monoclinic Cu2SiS3; r²SCAN; volume: 17.4 A^3/atom